{"compound": "CsCu3O2", "space_group": "P-3m1", "method": "r2SCAN+rVV10", "D_calc [g/cm^3]": 4.88, "energy relative to the most stable decomposition products [meV per atom]": 3, "cohesive energy Ec [eV per atom]": 3.96}
{"compound": "CaSn2Ge3Te6", "space_group": "Pm", "method": "rev-vdW-DF2", "D_calc [g/cm^3]": 5.68, "energy relative to the most stable decomposition products [meV per atom]": 46}
{"compound": "Ca3PCl3", "space_group": "Pm-3m", "method": "r2SCAN+rVV10", "D_calc [g/cm^3]": 2.37, "energy relative to the most stable decomposition products [meV per atom]": -29, "cohesive energy Ec [eV per atom]": 4.38}
{"compound": "TiVC2", "space_group": "R-3m", "method": "DFT-r2SCAN", "D_calc [g/cm^3]": 5.39, "cohesive energy Ec [eV per atom]": 6.91, "Fermi-level density of states [per eV per atom]": 0.40}
{"compound": "CsSbP2S6", "space_group": "P21", "method": "DFT-r2SCAN", "D_calc [g/cm^3]": 2.99, "energy relative to the most stable decomposition products [meV per atom]": -18, "cohesive energy Ec [eV per atom]": 3.37}
{"compound": "LiAc3Bi5", "space_group": "P63/mcm", "method": "r2SCAN+rVV10", "D_calc [g/cm^3]": 9.86, "cohesive energy Ec [eV per atom]": 3.74, "Fermi-level density of states [per eV per atom]": 0.622}
{"compound": "ThO (thorium monoxide)", "space_group": "Fm-3m", "method": "DFT-r2SCAN", "D_calc [g/cm^3]": 12.55, "energy relative to the most stable decomposition products [meV per atom]": 336, "cohesive energy Ec [eV per atom]": 7.20, "Fermi-level density of states [per eV per atom]": 0.39}
{"compound": "Ca2AgCl5", "space_group": "Cm", "method": "r2SCAN+rVV10", "D_calc [g/cm^3]": 2.89, "energy relative to the most stable decomposition products [meV per atom]": 45, "cohesive energy Ec [eV per atom]": 4.00}
{"compound": "Hf3TiC2Cl4", "space_group": "P3m1", "method": "r2SCAN+rVV10", "D_calc [g/cm^3]": 7.25, "energy relative to the most stable decomposition products [meV per atom]": 7, "cohesive energy Ec [eV per atom]": 6.27, "Fermi-level density of states [per eV per atom]": 0.25}
{"compound": "Pb4ZrTi3O12 (PZT 25/75)", "space_group": "I4mm", "method": "DFT-HSE06", "D_calc [g/cm^3]": 7.55, "energy relative to the most stable decomposition products [meV per atom]": 23}
{"compound": "YOs2Si2", "space_group": "I4/mmm", "method": "r2SCAN+rVV10", "D_calc [g/cm^3]": 10.54, "energy relative to the most stable decomposition products [meV per atom]": -91, "cohesive energy Ec [eV per atom]": 7.01, "Fermi-level density of states [per eV per atom]": 0.51}
{"compound": "KLiBeF4", "space_group": "P63", "method": "r2SCAN+rVV10", "D_calc [g/cm^3]": 2.37, "energy relative to the most stable decomposition products [meV per atom]": 4, "cohesive energy Ec [eV per atom]": 4.78}
{"compound": "AgTcO2F4", "space_group": "P-421m", "method": "DFT-r2SCAN", "D_calc [g/cm^3]": 4.31, "energy relative to the most stable decomposition products [meV per atom]": -22, "cohesive energy Ec [eV per atom]": 4.03}
{"compound": "Mg2Zn3Al", "space_group": "P63/mmc", "method": "DFT-r2SCAN", "D_calc [g/cm^3]": 4.53, "energy relative to the most stable decomposition products [meV per atom]": 5, "cohesive energy Ec [eV per atom]": 2.03, "Fermi-level density of states [per eV per atom]": 0.25}
{"compound": "LaIr2B2", "space_group": "Fddd", "method": "DFT-r2SCAN", "D_calc [g/cm^3]": 11.80, "energy relative to the most stable decomposition products [meV per atom]": -63, "cohesive energy Ec [eV per atom]": 6.96, "Fermi-level density of states [per eV per atom]": 0.41}
{"compound": "LiRhBeGe", "space_group": "F-43m", "method": "DFT-r2SCAN", "D_calc [g/cm^3]": 6.61, "energy relative to the most stable decomposition products [meV per atom]": 127, "cohesive energy Ec [eV per atom]": 4.07, "Fermi-level density of states [per eV per atom]": 0.35}
{"compound": "Pd2Cu3Zn4In", "space_group": "P4/mmm", "method": "DFT-r2SCAN", "D_calc [g/cm^3]": 9.39, "energy relative to the most stable decomposition products [meV per atom]": 37, "cohesive energy Ec [eV per atom]": 3.08, "Fermi-level density of states [per eV per atom]": 0.30}
{"compound": "K2PtBr6 (potassium hexabromoplatinate)", "space_group": "I4/m", "method": "r2SCAN+rVV10", "D_calc [g/cm^3]": 4.71, "energy relative to the most stable decomposition products [meV per atom]": -93, "cohesive energy Ec [eV per atom]": 3.02, "measured": "K2PtBr6 (Fm-3m): density 4.66 g/cm³"}
{"compound": "KSnBi", "space_group": "P63mc", "method": "r2SCAN+rVV10", "D_calc [g/cm^3]": 5.38, "energy relative to the most stable decomposition products [meV per atom]": -23, "cohesive energy Ec [eV per atom]": 2.66}
{"compound": "γ-VH2", "space_group": "Fm-3m", "system": "no spin", "method": "DFT-r2SCAN", "D_calc [g/cm^3]": 4.79, "cohesive energy Ec [eV per atom]": 3.35, "Fermi-level density of states [per eV per atom]": 0.443, "measured": "VH2 (Fm-3m): density 4.51 g/cm³, cohesive energy 3.42 eV per atom"}
{"compound": "SrPd2Cd2", "space_group": "P4/nmm", "method": "DFT-r2SCAN", "D_calc [g/cm^3]": 7.60, "energy relative to the most stable decomposition products [meV per atom]": 43, "cohesive energy Ec [eV per atom]": 2.92, "Fermi-level density of states [per eV per atom]": 0.37}
{"compound": "La3MgGa3Si2O14", "space_group": "P321", "method": "DFT-PBEsol", "D_calc [g/cm^3]": 5.28}
{"compound": "LuThO3Cl", "space_group": "P4/nmm", "method": "optB86b-vdW", "D_calc [g/cm^3]": 8.59}
{"compound": "Cs4W3Mo3O20", "space_group": "C2", "method": "DFT-r2SCAN", "D_calc [g/cm^3]": 4.77, "energy relative to the most stable decomposition products [meV per atom]": 22, "cohesive energy Ec [eV per atom]": 5.64}